{"compound": "Ru (0001), bare", "system": "(1-ethyl-1,4-cyclohexadiene)(ethylbenzene)ruthenium adsorbed on a full inhibitor layer of trimethoxy(propyl)silane (bound by Si(nPr)(OMe)3 → SiC6H15O3* + ½ H2; 1.9 per nm²), less one molecule per cell,, slab cell with a surface area of 1.57 nm²", "method": "transition-state theory on optB88-vdW//r2SCAN+rVV10", "remark": "not checked against measurements; with estimated vibrations", "Arrhenius desorption activation energy of the intact molecule at 250 °C [eV]": 1.54, "150 °C rate constant for desorption as the intact molecule, as log10(k/s⁻¹)": 0.3, "250 °C rate constant for desorption as the intact molecule, as log10(k/s⁻¹)": 3.8, "350 °C rate constant for desorption as the intact molecule, as log10(k/s⁻¹)": 6.1}
{"compound": "amorphous SiO2 with a methylated surface, used as a model of SiOCH, having 2.8 Si-CH3 and 1.4 OH per square nanometer", "system": "diethyl disulfide adsorbed, slab cell with a surface area of 1.45 nm²", "method": "transition-state theory on rev-vdW-DF2//r2SCAN+rVV10", "remark": "not checked against measurements; one patch of a glass that a learned potential made; the slab may have a lower form", "Arrhenius desorption activation energy of the intact molecule at 250 °C [eV]": 0.59, "150 °C rate constant for desorption as the intact molecule, as log10(k/s⁻¹)": 10.0, "250 °C rate constant for desorption as the intact molecule, as log10(k/s⁻¹)": 11.4, "350 °C rate constant for desorption as the intact molecule, as log10(k/s⁻¹)": 12.3, "450 °C rate constant for desorption as the intact molecule, as log10(k/s⁻¹)": 12.9}
{"compound": "amorphous Al2O3 with 7.2 OH per 100 Å² of surface", "system": "dicarbonyl(methylcyclopentadienyl)(nitrosyl)molybdenum adsorbed on a full inhibitor layer of bis(dimethylamino)dimethylsilane (bound by SiMe2(NMe2)2 + H* → SiC4H12N* + C2H7N; 1.8 per nm²), slab cell with a surface area of 1.11 nm²", "method": "transition-state theory on r2SCAN+rVV10", "remark": "not checked against measurements; one patch of a glass that a learned potential made; the slab has a lower form; with estimated vibrations", "Arrhenius desorption activation energy of the intact molecule at 250 °C [eV]": 0.53, "log10 of the prefactor of molecular desorption in s⁻¹ at 250 °C": 17.9, "150 °C rate constant for desorption as the intact molecule, as log10(k/s⁻¹)": 11.5, "250 °C rate constant for desorption as the intact molecule, as log10(k/s⁻¹)": 12.8}
{"compound": "amorphous HfO2 with 6.7 OH per 100 Å² of surface", "system": "tetrakis(ethylmethylamido)hafnium adsorbed on a full inhibitor layer of bis(dimethylamino)dimethylsilane (bound by SiMe2(NMe2)2 + H* → SiC4H12N* + C2H7N; 1.7 per nm²), less one molecule per cell,, slab cell with a surface area of 1.19 nm²", "method": "transition-state theory on HSE06-D3(BJ)//r2SCAN+rVV10", "remark": "not checked against measurements; crowded by its periodic images; one patch of a glass that a learned potential made; with estimated vibrations", "Arrhenius desorption activation energy of the intact molecule at 250 °C [eV]": 1.63, "150 °C rate constant for desorption as the intact molecule, as log10(k/s⁻¹)": 1.0, "250 °C rate constant for desorption as the intact molecule, as log10(k/s⁻¹)": 4.7, "350 °C rate constant for desorption as the intact molecule, as log10(k/s⁻¹)": 7.2}
{"compound": "W (110), bare", "system": "MoCl5 adsorbed on a full inhibitor layer of diethyl sulfide (bound by Et2S → C2H5S* + C2H5*; 2.7 per nm²), slab cell with a surface area of 1.48 nm²", "method": "transition-state theory on optB88-vdW//r2SCAN+rVV10", "remark": "not checked against measurements; the inhibitors move aside, over an unknown barrier; with estimated vibrations", "Arrhenius desorption activation energy of the intact molecule at 400 °C [eV]": 3.47, "250 °C rate constant for desorption as the intact molecule, as log10(k/s⁻¹)": -14.7, "400 °C rate constant for desorption as the intact molecule, as log10(k/s⁻¹)": -7.3, "550 °C rate constant for desorption as the intact molecule, as log10(k/s⁻¹)": -2.6}
{"compound": "amorphous Si3N4 film surface with NH2 and NH site densities of 4.3 and 4.3 nm⁻², respectively", "system": "Mo(CO)6 adsorbed on a full inhibitor layer of CF3COOH (bound by CF3COOH + NH2* → C2O2F3* + NH3; 3.4 per nm²), less one molecule per cell,, slab cell with a surface area of 1.16 nm²", "method": "transition-state theory on rev-vdW-DF2//r2SCAN+rVV10", "remark": "not checked against measurements; one patch of a glass that a learned potential made; the slab has a lower form; with estimated vibrations", "Arrhenius desorption activation energy of the intact molecule at 250 °C [eV]": 0.41, "150 °C rate constant for desorption as the intact molecule, as log10(k/s⁻¹)": 11.5, "250 °C rate constant for desorption as the intact molecule, as log10(k/s⁻¹)": 12.4, "350 °C rate constant for desorption as the intact molecule, as log10(k/s⁻¹)": 13.1}
{"compound": "Cu (110), bare", "system": "(dimethylamino)trimethylsilane adsorbed, slab cell with a surface area of 1.08 nm²", "method": "transition-state theory on rev-vdW-DF2//r2SCAN+rVV10", "remark": "this method missed its lab check on desorption", "Arrhenius desorption activation energy of the intact molecule at 250 °C [eV]": 0.85, "150 °C rate constant for desorption as the intact molecule, as log10(k/s⁻¹)": 7.9, "250 °C rate constant for desorption as the intact molecule, as log10(k/s⁻¹)": 9.9, "350 °C rate constant for desorption as the intact molecule, as log10(k/s⁻¹)": 11.2, "450 °C rate constant for desorption as the intact molecule, as log10(k/s⁻¹)": 12.1}
{"compound": "Cu native-oxide surrogate, Cu2O(100) with 5.6 bridging OH per square nanometer", "system": "bis(ethylcyclopentadienyl)ruthenium adsorbed on a full inhibitor layer of acetylacetone (enol) (bound by Hacac + OH* → C5H7O2* + H2O; 2.8 per nm²), less one molecule per cell,, slab cell with a surface area of 1.43 nm²", "method": "transition-state theory on rev-vdW-DF2//r2SCAN+rVV10", "remark": "not checked against measurements; with estimated vibrations", "Arrhenius desorption activation energy of the intact molecule at 250 °C [eV]": 0.65, "150 °C rate constant for desorption as the intact molecule, as log10(k/s⁻¹)": 10.4, "250 °C rate constant for desorption as the intact molecule, as log10(k/s⁻¹)": 11.9, "350 °C rate constant for desorption as the intact molecule, as log10(k/s⁻¹)": 12.9}
{"compound": "clean TiN(100) surface", "system": "bis(ethylcyclopentadienyl)ruthenium adsorbed on a full inhibitor layer of pyridine (bound by pyridine → C5H4N* + ½ H2; 4.5 per nm²), less one molecule per cell,, slab cell with a surface area of 1.78 nm²", "method": "transition-state theory on optB88-vdW//r2SCAN+rVV10", "remark": "not checked against measurements; its electronic state is in doubt; with estimated vibrations", "Arrhenius desorption activation energy of the intact molecule at 250 °C [eV]": 0.71, "150 °C rate constant for desorption as the intact molecule, as log10(k/s⁻¹)": 9.8, "250 °C rate constant for desorption as the intact molecule, as log10(k/s⁻¹)": 11.4, "350 °C rate constant for desorption as the intact molecule, as log10(k/s⁻¹)": 12.5}
{"compound": "Co (0001), bare", "system": "tetrakis(dimethylamido)hafnium adsorbed on a full inhibitor layer of aniline (bound by aniline → C6H6N* + ½ H2; 2.0 per nm²), less one molecule per cell,, slab cell with a surface area of 1.47 nm²", "method": "transition-state theory on r2SCAN+rVV10", "remark": "not checked against measurements; it binds more strongly between the inhibitors; rates may be too high at low temperature; with estimated vibrations", "Arrhenius desorption activation energy of the intact molecule at 250 °C [eV]": 1.14, "log10 of the prefactor of molecular desorption in s⁻¹ at 250 °C": 19.1, "150 °C rate constant for desorption as the intact molecule, as log10(k/s⁻¹)": 5.5, "250 °C rate constant for desorption as the intact molecule, as log10(k/s⁻¹)": 8.1, "350 °C rate constant for desorption as the intact molecule, as log10(k/s⁻¹)": 9.9}
{"compound": "Mo (110), bare", "system": "bis(cyclopentadienyl)ruthenium adsorbed, slab cell with a surface area of 1.12 nm²", "method": "transition-state theory on r2SCAN+rVV10", "remark": "crowded by its periodic images; the adsorbed molecule has a nearly broken bond", "Arrhenius desorption activation energy of the intact molecule at 250 °C [eV]": 4.00, "log10 of the prefactor of molecular desorption in s⁻¹ at 250 °C": 17.2, "150 °C rate constant for desorption as the intact molecule, as log10(k/s⁻¹)": -30.5, "250 °C rate constant for desorption as the intact molecule, as log10(k/s⁻¹)": -21.3, "350 °C rate constant for desorption as the intact molecule, as log10(k/s⁻¹)": -15.1, "450 °C rate constant for desorption as the intact molecule, as log10(k/s⁻¹)": -10.7}
{"compound": "amorphous TiO2 with 4.1 OH per 100 Å² of surface", "system": "bis(ethylcyclopentadienyl)ruthenium adsorbed on a full inhibitor layer of aniline (bound by aniline + OH* → C6H6N* + H2O; 2.7 per nm²), slab cell with a surface area of 1.46 nm²", "method": "transition-state theory on rev-vdW-DF2//r2SCAN+rVV10", "remark": "not checked against measurements; one patch of a glass that a learned potential made; with estimated vibrations", "Arrhenius desorption activation energy of the intact molecule at 250 °C [eV]": 0.91, "150 °C rate constant for desorption as the intact molecule, as log10(k/s⁻¹)": 7.4, "250 °C rate constant for desorption as the intact molecule, as log10(k/s⁻¹)": 9.5, "350 °C rate constant for desorption as the intact molecule, as log10(k/s⁻¹)": 10.9}
{"compound": "amorphous Ta2O5 with 4.7 OH per nm²", "system": "HfCl4 adsorbed on a full inhibitor layer of acetylacetone (enol) (bound by Hacac + OH* → C5H7O2* + H2O; 3.1 per nm²), 1.27 nm² cell", "method": "transition-state theory on optB88-vdW//r2SCAN+rVV10", "remark": "not checked against measurements; one patch of a glass that a learned potential made; the slab has a lower form; with estimated vibrations", "Arrhenius desorption activation energy of the intact molecule at 250 °C [eV]": 1.78, "150 °C rate constant for desorption as the intact molecule, as log10(k/s⁻¹)": -3.4, "250 °C rate constant for desorption as the intact molecule, as log10(k/s⁻¹)": 0.7, "350 °C rate constant for desorption as the intact molecule, as log10(k/s⁻¹)": 3.4}
{"compound": "amorphous-like RuO2 layer on Ru(0001) with 3.8 surface OH per nm² (modelling Ru's native oxide)", "system": "HfCl4 adsorbed on a full inhibitor layer of (dimethylamino)trimethylsilane (bound by SiMe3(NMe2) + H* → SiC3H9* + C2H7N; 2.5 per nm²), less one molecule per cell,, slab cell with a surface area of 1.57 nm²", "method": "transition-state theory on r2SCAN+rVV10", "remark": "not checked against measurements; one patch of a glass that a learned potential made; with estimated vibrations", "Arrhenius desorption activation energy of the intact molecule at 250 °C [eV]": 2.40, "log10 of the prefactor of molecular desorption in s⁻¹ at 250 °C": 18.7, "150 °C rate constant for desorption as the intact molecule, as log10(k/s⁻¹)": -9.9, "250 °C rate constant for desorption as the intact molecule, as log10(k/s⁻¹)": -4.4, "350 °C rate constant for desorption as the intact molecule, as log10(k/s⁻¹)": -0.7}
{"compound": "bare Pt(111)", "system": "MoO2Cl2 adsorbed on a full inhibitor layer of bis(dimethylamino)dimethylsilane (bound by SiMe2(NMe2)2 → SiC6H17N2* + ½ H2; 1.2 per nm²), 1.67 nm² cell", "method": "transition-state theory on r2SCAN+rVV10", "remark": "not checked against measurements; with estimated vibrations", "Arrhenius desorption activation energy of the intact molecule at 400 °C [eV]": 1.61, "log10 of the prefactor of molecular desorption in s⁻¹ at 400 °C": 17.4, "250 °C rate constant for desorption as the intact molecule, as log10(k/s⁻¹)": 1.8, "400 °C rate constant for desorption as the intact molecule, as log10(k/s⁻¹)": 5.3, "550 °C rate constant for desorption as the intact molecule, as log10(k/s⁻¹)": 7.5}